Simulation summary

1. CdZn3In2Al2As4S4 (Cmm2): G0W0@r2SCAN (with r2SCAN's spin-orbit coupling added) computed minimum direct band gap (G0W0+SOC) 1.76 eV, computed offset of the smallest direct gap above the band gap in G0W0 with SOC 0.00 eV
2. Ta3Sb5O16 (P1): G0W0@r2SCAN (with r2SCAN's spin-orbit coupling added) computed minimum direct band gap (G0W0+SOC) 4.54 eV, computed offset of the smallest direct gap above the band gap in G0W0 with SOC 0.16 eV
3. langasite-type Ca3Ga2Ge4O14: G0W0@r2SCAN (with r2SCAN's spin-orbit coupling added) computed minimum direct band gap (G0W0+SOC) 5.71 eV, computed offset of the smallest direct gap above the band gap in G0W0 with SOC 0.19 eV
4. Na2CdTe2 (Ibam): G0W0@r2SCAN (with r2SCAN's spin-orbit coupling added) computed minimum direct band gap (G0W0+SOC) 2.60 eV, computed offset of the smallest direct gap above the band gap in G0W0 with SOC 0.00 eV
5. Ba2PbTiO6 (Pc): G0W0@r2SCAN (with r2SCAN's spin-orbit coupling added) computed minimum direct band gap (G0W0+SOC) 2.38 eV, computed offset of the smallest direct gap above the band gap in G0W0 with SOC 0.02 eV
6. NbS2Cl2 (C2/m): G0W0@r2SCAN (with r2SCAN's spin-orbit coupling added) computed minimum direct band gap (G0W0+SOC) 2.72 eV, computed offset of the smallest direct gap above the band gap in G0W0 with SOC 0.00 eV
7. SrLaScZrO6 (Pc): G0W0@r2SCAN (with r2SCAN's spin-orbit coupling added) computed minimum direct band gap (G0W0+SOC) 6.53 eV, computed offset of the smallest direct gap above the band gap in G0W0 with SOC 0.00 eV
8. BaZrO2Te (P4mm): G0W0@r2SCAN (with r2SCAN's spin-orbit coupling added) computed minimum direct band gap (G0W0+SOC) 3.18 eV, computed offset of the smallest direct gap above the band gap in G0W0 with SOC 1.33 eV
9. HgBe3Te4 (P-4m2): G0W0@r2SCAN (with r2SCAN's spin-orbit coupling added) computed minimum direct band gap (G0W0+SOC) 1.60 eV, computed offset of the smallest direct gap above the band gap in G0W0 with SOC 0.00 eV
10. Li2CdTe2 (P3m1): G0W0@r2SCAN (with r2SCAN's spin-orbit coupling added) computed minimum direct band gap (G0W0+SOC) 2.18 eV, computed offset of the smallest direct gap above the band gap in G0W0 with SOC 0.00 eV
11. Zn4Be3H4Te5 (P1): G0W0@r2SCAN (with r2SCAN's spin-orbit coupling added) computed minimum direct band gap (G0W0+SOC) 2.93 eV, computed offset of the smallest direct gap above the band gap in G0W0 with SOC 0.00 eV
12. rhombohedral Sb2Se3 (R-3m): G0W0@r2SCAN (with r2SCAN's spin-orbit coupling added) computed minimum direct band gap (G0W0+SOC) 0.21 eV, computed offset of the smallest direct gap above the band gap in G0W0 with SOC 0.00 eV
13. TaNbO5 (C2): G0W0@r2SCAN (with r2SCAN's spin-orbit coupling added) computed minimum direct band gap (G0W0+SOC) 4.57 eV, computed offset of the smallest direct gap above the band gap in G0W0 with SOC 0.12 eV
14. AlSbO4 (I41md): G0W0@r2SCAN (with r2SCAN's spin-orbit coupling added) computed minimum direct band gap (G0W0+SOC) 4.42 eV, computed offset of the smallest direct gap above the band gap in G0W0 with SOC 0.00 eV
15. Bi2MgS4 (Fd-3m): G0W0@r2SCAN (with r2SCAN's spin-orbit coupling added) computed minimum direct band gap (G0W0+SOC) 2.48 eV, computed offset of the smallest direct gap above the band gap in G0W0 with SOC 0.46 eV
16. Li2BaGeS4 (I-42m): G0W0@r2SCAN (with r2SCAN's spin-orbit coupling added) computed minimum direct band gap (G0W0+SOC) 4.07 eV, computed offset of the smallest direct gap above the band gap in G0W0 with SOC 0.00 eV
17. MgTiSi2Te6 (R3): G0W0@r2SCAN (with r2SCAN's spin-orbit coupling added) computed minimum direct band gap (G0W0+SOC) 1.34 eV, computed offset of the smallest direct gap above the band gap in G0W0 with SOC 0.22 eV
18. GaSbO4 (P21212): G0W0@r2SCAN (with r2SCAN's spin-orbit coupling added) computed minimum direct band gap (G0W0+SOC) 3.97 eV, computed offset of the smallest direct gap above the band gap in G0W0 with SOC 0.00 eV
19. InBO3 (C2/c): G0W0@r2SCAN (with r2SCAN's spin-orbit coupling added) computed minimum direct band gap (G0W0+SOC) 5.22 eV, computed offset of the smallest direct gap above the band gap in G0W0 with SOC 0.09 eV
20. LuBi(BO3)2 (R-3): G0W0@r2SCAN (with r2SCAN's spin-orbit coupling added) computed minimum direct band gap (G0W0+SOC) 5.14 eV, computed offset of the smallest direct gap above the band gap in G0W0 with SOC 0.16 eV
21. CsZn4As3 (P4/mmm): G0W0@r2SCAN (with r2SCAN's spin-orbit coupling added) computed minimum direct band gap (G0W0+SOC) 0.64 eV, computed offset of the smallest direct gap above the band gap in G0W0 with SOC 0.00 eV
22. sodalite-type LaB3C3: G0W0@r2SCAN (with r2SCAN's spin-orbit coupling added) computed minimum direct band gap (G0W0+SOC) 2.46 eV, computed offset of the smallest direct gap above the band gap in G0W0 with SOC 1.18 eV
23. La4Bi2O9 (P1): G0W0@r2SCAN (with r2SCAN's spin-orbit coupling added) computed minimum direct band gap (G0W0+SOC) 4.20 eV, computed offset of the smallest direct gap above the band gap in G0W0 with SOC 0.18 eV
24. CsWS3 (Immm): G0W0@r2SCAN (with r2SCAN's spin-orbit coupling added) computed minimum direct band gap (G0W0+SOC) 3.11 eV, computed offset of the smallest direct gap above the band gap in G0W0 with SOC 0.05 eV
25. SnO2 (Pbcn): G0W0@r2SCAN (with r2SCAN's spin-orbit coupling added) computed minimum direct band gap (G0W0+SOC) 3.59 eV, computed offset of the smallest direct gap above the band gap in G0W0 with SOC 0.00 eV
26. Be5CN2 (P63mc): G0W0@r2SCAN computed minimum direct band gap (G0W0+SOC) 5.64 eV, computed offset of the smallest direct gap above the band gap in G0W0 with SOC 2.33 eV
27. LiZnBeAlS4 (Pc): G0W0@r2SCAN (with r2SCAN's spin-orbit coupling added) computed minimum direct band gap (G0W0+SOC) 5.24 eV, computed offset of the smallest direct gap above the band gap in G0W0 with SOC 0.00 eV
28. Li4O(OH)2 (I4/mmm): G0W0@r2SCAN computed minimum direct band gap (G0W0+SOC) 7.48 eV, computed offset of the smallest direct gap above the band gap in G0W0 with SOC 0.00 eV
29. PbBe2Si2O7 (Pmn21): G0W0@r2SCAN (with r2SCAN's spin-orbit coupling added) computed minimum direct band gap (G0W0+SOC) 6.48 eV, computed offset of the smallest direct gap above the band gap in G0W0 with SOC 0.36 eV
30. BaAu2O2 (I41/amd): G0W0@r2SCAN (with r2SCAN's spin-orbit coupling added) computed minimum direct band gap (G0W0+SOC) 2.65 eV, computed offset of the smallest direct gap above the band gap in G0W0 with SOC 0.00 eV
31. BeAlGe2AsTe (P3m1): G0W0@r2SCAN (with r2SCAN's spin-orbit coupling added) computed minimum direct band gap (G0W0+SOC) 1.55 eV, computed offset of the smallest direct gap above the band gap in G0W0 with SOC 0.05 eV
32. Ba2MgZnAs2F2 (P-4m2): G0W0@r2SCAN (with r2SCAN's spin-orbit coupling added) computed minimum direct band gap (G0W0+SOC) 2.34 eV, computed offset of the smallest direct gap above the band gap in G0W0 with SOC 0.00 eV